surface reaction Nb(CH3O)* + H* → Nb* + CH3OH* on the Si-terminated NbSi2(10-12) surface by rev-vdW-DF2 (remark: a much lower path may exist) => Nb-O bond length in the transition state (breaking bond) 3.52 angstrom, O-H bond length in the transition state (forming bond) 1.36 angstrom, magnitude of the imaginary frequency at the transition state in the rigid-slab approximation 1313 cm⁻¹, net Bader charge of the adsorbate at the transition state 0.08 e, ΔZPE‡ (forward) -0.08 eV